DFT results

Task: estimate the r2SCAN+U result for Ca₂VO₃ (#71).
Answer: constant-volume specific heat (Cv, 298 K) 0.684 J/g·K

Q: What does r2SCAN give for BiGeF₇ (#4)?
A: The constant-volume specific heat (Cv, 298 K) is 0.450 J/g·K.

Task: estimate the r2SCAN+U+rVV10 result for CoBr2·2H2O (C2/m).
Answer: constant-volume specific heat (Cv, 298 K) 0.587 J/g·K

Task: estimate the r2SCAN result for MgCr2S4 (Fd-3m).
Answer: constant-volume specific heat (Cv, 298 K) 0.593 J/g·K

Task: estimate the r2SCAN result for orthorhombic Sr₂Si.
Answer: constant-volume specific heat (Cv, 298 K) 0.354 J/g·K

Q: What does r2SCAN give for KVO₂(SeO₄)·3H₂O (#4)?
A: The constant-volume specific heat (Cv, 298 K) is 0.837 J/g·K.

Q: What does r2SCAN+rVV10 give for Ba₄SiP₄ (#218)?
A: The constant-volume specific heat (Cv, 298 K) is 0.298 J/g·K.

Task: estimate the r2SCAN result for scheelite-type NdAsO₄.
Answer: constant-volume specific heat (Cv, 298 K) 0.389 J/g·K

Task: estimate the r2SCAN+U result for CoTi2O2(PO4)2 (P21/c).
Answer: constant-volume specific heat (Cv, 298 K) 0.659 J/g·K

Q: What does r2SCAN give for ThFeAsN (#129)?
A: The constant-volume specific heat (Cv, 298 K) is 0.232 J/g·K.

Task: estimate the r2SCAN+rVV10 result for MgAl2TeSe3 (P1).
Answer: constant-volume specific heat (Cv, 298 K) 0.358 J/g·K

Q: What does r2SCAN+rVV10 give for K₂Sc₂SnS₆ (#12)?
A: The constant-volume specific heat (Cv, 298 K) is 0.525 J/g·K.

Q: What does r2SCAN give for ordered Mg₀.₇₅Zn₀.₂₅O (#65)?
A: The constant-volume specific heat (Cv, 298 K) is 0.754 J/g·K.

Q: What does r2SCAN+U give for CaMg6NiO8 (P4/mmm)?
A: The constant-volume specific heat (Cv, 298 K) is 0.825 J/g·K.

Q: What does r2SCAN give for AgInW2O8 (C2/c)?
A: The constant-volume specific heat (Cv, 298 K) is 0.315 J/g·K.

Q: What does r2SCAN give for La₂(SeO₃)₃ (#62)?
A: The constant-volume specific heat (Cv, 298 K) is 0.412 J/g·K.

Q: What does r2SCAN+rVV10 give for AgZn₂InTe₄ (#121)?
A: The constant-volume specific heat (Cv, 298 K) is 0.224 J/g·K.

Task: estimate the r2SCAN result for Sr₃CaMn₂O₅S₂ (#119).
Answer: constant-volume specific heat (Cv, 298 K) 0.496 J/g·K

Q: What does r2SCAN give for Na2SnF6 (P42/mnm)?
A: The constant-volume specific heat (Cv, 298 K) is 0.686 J/g·K.

Q: What does r2SCAN give for BaH₂SiP₄O₁₄ (#2)?
A: The constant-volume specific heat (Cv, 298 K) is 0.609 J/g·K.

Task: estimate the r2SCAN result for FeAsS (#14).
Answer: constant-volume specific heat (Cv, 298 K) 0.390 J/g·K

Q: What does r2SCAN+rVV10 give for Sr₃BiAs (#59)?
A: The constant-volume specific heat (Cv, 298 K) is 0.223 J/g·K.

Q: What does r2SCAN+rVV10 give for ice XI (H₂O)?
A: The constant-volume specific heat (Cv, 298 K) is 1.67 J/g·K.

Q: What does r2SCAN give for La₄FeOS₆ (#8)?
A: The constant-volume specific heat (Cv, 298 K) is 0.336 J/g·K.

Task: estimate the r2SCAN+rVV10 result for AgCd₂AlSe₄ (#121).
Answer: constant-volume specific heat (Cv, 298 K) 0.279 J/g·K

Task: estimate the r2SCAN result for SrSb₂O₆ (#193).
Answer: constant-volume specific heat (Cv, 298 K) 0.389 J/g·K

Q: What does r2SCAN+rVV10 give for Sn₃F₈ (#14)?
A: The constant-volume specific heat (Cv, 298 K) is 0.470 J/g·K.

Task: estimate the r2SCAN result for LaAl(PO₄)₂ (#147).
Answer: constant-volume specific heat (Cv, 298 K) 0.537 J/g·K

Task: estimate the r2SCAN+rVV10 result for RhSeF (#12).
Answer: constant-volume specific heat (Cv, 298 K) 0.334 J/g·K

Task: estimate the r2SCAN result for Rb₂TiTeO₆ (#146).
Answer: constant-volume specific heat (Cv, 298 K) 0.437 J/g·K

Task: estimate the r2SCAN result for Nd2TiO5 (Pnma).
Answer: constant-volume specific heat (Cv, 298 K) 0.377 J/g·K

Q: What does r2SCAN give for LaCuMnSe₃ (#11)?
A: The constant-volume specific heat (Cv, 298 K) is 0.293 J/g·K.